Computed values

Crystal & System & Theory & Remark & Initial-state Ga 1s binding energy relative to the average for gallium in the defect-free film [eV] & Initial-state contribution to the Ga 1s binding energy shift, referenced to the same atom with no defect present [eV] \\
\hline
amorphous Ga-Zn oxide (Ga:Zn = 5:1) & Ga atom (with a share of the trapped electrons; neighbours O at 1.94, 1.96 and 1.99 Å; nearest metal Zn at 2.49 Å; 2.6 Å from the defect) at interstitial H (charge -1; as a hydroxyl; nearest metals Ga at 2.4 Å, Ga at 2.5 Å, Ga at 2.5 Å, Ga at 2.6 Å and Zn at 2.6 Å) & r2SCAN & not checked against measurements; a learned potential made the glass; metals trap two of the electrons; includes a lasting rearrangement of the glass; without the cell's charged background, about 0.2 eV higher per unit of positive charge; with the core hole its sign may differ & 0.09 & 0.28 \\